DFT results

DFT (r2SCAN) gives Cr1 Cu2 O5 [I4$_{1}$/a] a density of 4.66 g/cm^3 and a cohesive energy of 4.40 eV per atom.
DFT (r2SCAN) predicts that Ir$_{2}$O$_{3}$ (iridium(III) oxide) [Pmn2$_{1}$] has a density of 12.90 g/cm^3, a ΔE vs. competing phases of 80 meV per atom, a cohesive energy of 5.33 eV per atom and an electronic DOS g(E$_{F}$) of 0.53 per eV per atom.
DFT (r2SCAN) predicts that B1 Sc3 Sn4 [P-1] has a density of 6.03 g/cm^3, a ΔE vs. competing phases of 95 meV per atom, a cohesive energy of 4.43 eV per atom and an electronic DOS g(E$_{F}$) of 0.46 per eV per atom.
r2SCAN+rVV10 predicts that Ge3 Mo1 P5 [P4/nmm] has a density of 5.28 g/cm^3, a ΔE vs. competing phases of 321 meV per atom, a cohesive energy of 3.90 eV per atom and an electronic DOS g(E$_{F}$) of 0.32 per eV per atom.
DFT (r2SCAN) predicts that Ca3 O5 Zr1 [P2$_{1}$/c] has a density of 3.99 g/cm^3, a ΔE vs. competing phases of 33 meV per atom and a cohesive energy of 6.30 eV per atom.
DFT (r2SCAN) gives B6 C3 V1 Y5 [P3m1] a density of 5.22 g/cm^3, a ΔE vs. competing phases of 195 meV per atom, a cohesive energy of 6.14 eV per atom and an electronic DOS g(E$_{F}$) of 0.33 per eV per atom.
DFT (r2SCAN) gives MgSiF$_{6}$ (magnesium fluorosilicate) [R-3] a density of 3.08 g/cm^3, a ΔE vs. competing phases of -60 meV per atom and a cohesive energy of 5.07 eV per atom.
DFT (r2SCAN) predicts that Mn3Al9Si [P63/mmc] has a density of 3.90 g/cm^3, a cohesive energy of 3.83 eV per atom and an electronic DOS g(E$_{F}$) of 0.378 per eV per atom.
r2SCAN+rVV10 predicts that Sb1 Sn1 Te1 [P-3m1] has a density of 6.66 g/cm^3, a ΔE vs. competing phases of 90 meV per atom, a cohesive energy of 3.02 eV per atom and an electronic DOS g(E$_{F}$) of 0.07 per eV per atom.
DFT (r2SCAN) predicts that N1 Sc4 [Cmce] has a density of 3.26 g/cm^3, a ΔE vs. competing phases of 66 meV per atom, a cohesive energy of 4.99 eV per atom and an electronic DOS g(E$_{F}$) of 0.30 per eV per atom.
r2SCAN+rVV10 gives Na2ZrI6 [P-31m] a density of 4.45 g/cm^3 and a cohesive energy of 3.09 eV per atom.
DFT (r2SCAN) gives H2 Na2 O1 Zn1 [Cmc2$_{1}$] a density of 2.67 g/cm^3, a ΔE vs. competing phases of 72 meV per atom and a cohesive energy of 2.61 eV per atom.
DFT (r2SCAN) gives Cu5 Mo1 O4 [P-1] a density of 6.89 g/cm^3, a cohesive energy of 4.60 eV per atom and an electronic DOS g(E$_{F}$) of 0.179 per eV per atom.
DFT (r2SCAN) predicts that Cd1 S4 Th5 [R-3m] has a density of 9.23 g/cm^3, a ΔE vs. competing phases of 73 meV per atom, a cohesive energy of 5.85 eV per atom and an electronic DOS g(E$_{F}$) of 0.77 per eV per atom.
r2SCAN+rVV10 predicts that Al1 La1 S5 Si1 [Pbca] has a density of 3.30 g/cm^3, a ΔE vs. competing phases of 4 meV per atom and a cohesive energy of 5.02 eV per atom.
DFT (r2SCAN) gives quadruple perovskite LaMn$_{3}$Cr$_{4}$O$_{12}$ a density of 5.79 g/cm^3, a ΔE vs. competing phases of -9 meV per atom and a cohesive energy of 5.60 eV per atom.